First-principles data

Calculations on Sm3FeAlS7 (P63) (at 300 K) with r2SCAN yield a wavenumber below which vibrational modes carry 50% of the heat current of 33 cm-1 and a wavenumber below which vibrational modes carry 90% of the heat current of 151 cm-1.
Calculations on CdZnSn2As4 (I-4) (at 600 K) with r2SCAN+rVV10 yield a wavenumber below which vibrational modes carry 50% of the heat current of 32 cm-1 and a wavenumber below which vibrational modes carry 90% of the heat current of 83 cm-1.
Calculations on Ba$_3$B$_6$O$_{11}$(OH)$_2$ (Pc, No. 7) (600 K) with r2SCAN yield a wavenumber below which vibrational modes carry 50% of the heat current of 75 cm-1 and a wavenumber below which vibrational modes carry 90% of the heat current of 655 cm-1.
Calculations on CsTi$_2$Cl$_7$ (P2$_1$/m, No. 11) (300 K) with r2SCAN+U+rVV10 yield a wavenumber below which vibrational modes carry 50% of the heat current of 33 cm-1 and a wavenumber below which vibrational modes carry 90% of the heat current of 289 cm-1.
Calculations on Sr3Cu2Zn2As4 (P-3m1) (at 300 K) with r2SCAN yield a wavenumber below which vibrational modes carry 50% of the heat current of 54 cm-1 and a wavenumber below which vibrational modes carry 90% of the heat current of 122 cm-1.
With r2SCAN, we obtain for ZrSe$_2$ (P2$_1$/m, No. 11) (600 K) a wavenumber below which vibrational modes carry 50% of the heat current of 54 cm-1 and a wavenumber below which vibrational modes carry 90% of the heat current of 139 cm-1.
Calculations on Au$_3$P$_{11}$ (Cm, No. 8) (300 K) with r2SCAN yield a wavenumber below which vibrational modes carry 50% of the heat current of 138 cm-1 and a wavenumber below which vibrational modes carry 90% of the heat current of 252 cm-1.
With r2SCAN+rVV10, we obtain for wurtz-stannite AgCd2GaSe4 (Pmn21) (at 300 K) a wavenumber below which vibrational modes carry 50% of the heat current of 21 cm-1 and a wavenumber below which vibrational modes carry 90% of the heat current of 76 cm-1.
With r2SCAN+U+rVV10, we obtain for K3VBr6 (R-3c) (at 300 K) a wavenumber below which vibrational modes carry 50% of the heat current of 22 cm-1 and a wavenumber below which vibrational modes carry 90% of the heat current of 69 cm-1.
With r2SCAN, we obtain for GaAl3N4 (Pmn21) (at 600 K) a wavenumber below which vibrational modes carry 50% of the heat current of 105 cm-1 and a wavenumber below which vibrational modes carry 90% of the heat current of 315 cm-1.
With r2SCAN, we obtain for CaMg3O4 (Cmmm) (at 600 K) a wavenumber below which vibrational modes carry 50% of the heat current of 141 cm-1 and a wavenumber below which vibrational modes carry 90% of the heat current of 383 cm-1.
Calculations on Sr$_2$SiO$_4$ (Fddd, No. 70) (600 K) with r2SCAN yield a wavenumber below which vibrational modes carry 50% of the heat current of 62 cm-1 and a wavenumber below which vibrational modes carry 90% of the heat current of 167 cm-1.
With r2SCAN+rVV10, we obtain for AgBSe$_2$ (P$\bar{1}$, No. 2) (300 K) a wavenumber below which vibrational modes carry 50% of the heat current of 22 cm-1 and a wavenumber below which vibrational modes carry 90% of the heat current of 71 cm-1.
Calculations on GaSbO$_4$ (P2$_1$/c, No. 14) (300 K) with r2SCAN yield a wavenumber below which vibrational modes carry 50% of the heat current of 102 cm-1 and a wavenumber below which vibrational modes carry 90% of the heat current of 236 cm-1.
Calculations on Na$_4$Ga$_3$Si$_3$O$_{12}$Cl (P$\bar{4}$3n, No. 218) (600 K) with r2SCAN yield a wavenumber below which vibrational modes carry 50% of the heat current of 39 cm-1 and a wavenumber below which vibrational modes carry 90% of the heat current of 77 cm-1.
With r2SCAN, we obtain for Cu$_2$MgO$_4$ (I4$_1$/amd, No. 141) (300 K) a wavenumber below which vibrational modes carry 50% of the heat current of 96 cm-1 and a wavenumber below which vibrational modes carry 90% of the heat current of 246 cm-1.
Calculations on Ti6O11(OH)2 (C2/m) (at 300 K) with r2SCAN yield a wavenumber below which vibrational modes carry 50% of the heat current of 69 cm-1 and a wavenumber below which vibrational modes carry 90% of the heat current of 257 cm-1.
With r2SCAN, we obtain for ZrTiN$_2$ (P4/mmm, No. 123) (300 K) a wavenumber below which vibrational modes carry 50% of the heat current of 118 cm-1 and a wavenumber below which vibrational modes carry 90% of the heat current of 213 cm-1.
Calculations on TiOCl (Pmmn, No. 59) (300 K) with r2SCAN+U+rVV10 yield a wavenumber below which vibrational modes carry 50% of the heat current of 91 cm-1 and a wavenumber below which vibrational modes carry 90% of the heat current of 356 cm-1.
Calculations on Ni$_3$PtO$_2$(BO$_3$)$_2$ (C2/m, No. 12) (300 K) with r2SCAN+U yield a wavenumber below which vibrational modes carry 50% of the heat current of 80 cm-1 and a wavenumber below which vibrational modes carry 90% of the heat current of 177 cm-1.
Calculations on GaSiTe3 (P-31m) (at 300 K) with r2SCAN+rVV10 yield a wavenumber below which vibrational modes carry 50% of the heat current of 26 cm-1 and a wavenumber below which vibrational modes carry 90% of the heat current of 71 cm-1.
With r2SCAN, we obtain for Cu$_2$ZnGeTe$_2$S$_2$ (Fmm2, No. 42) (300 K) a wavenumber below which vibrational modes carry 50% of the heat current of 37 cm-1 and a wavenumber below which vibrational modes carry 90% of the heat current of 63 cm-1.
Calculations on Mg$_3$Ta$_2$O$_8$ (Cmce, No. 64) (600 K) with r2SCAN yield a wavenumber below which vibrational modes carry 50% of the heat current of 60 cm-1 and a wavenumber below which vibrational modes carry 90% of the heat current of 207 cm-1.
Calculations on GaAlS$_3$ (Cmc2$_1$, No. 36) (300 K) with r2SCAN+rVV10 yield a wavenumber below which vibrational modes carry 50% of the heat current of 58 cm-1 and a wavenumber below which vibrational modes carry 90% of the heat current of 137 cm-1.